First-principles data

[DFT-PBE] NaLiCu2Hf4Se10 (space group Amm2): mean distance from Li to its 6 nearest neighbours = 2.820 Å